Calculated properties

r2SCAN+rVV10 predicts that HfZrSnO₅ (Cmc2₁, orthorhombic) has an average volume per atom of 15.2 Å3/atom.